r2SCAN on HSE06 geometries predicts that the Cu$_{Al}$ defect in α-alumina (defect charge -1, electron spin 1/2, point symmetry ~C1) has a summed spin population Σρ(Al) of 0.00 electrons, a summed spin population Σρ(Cu) of 0.71 electrons and a summed spin population Σρ(O) of 0.29 electrons.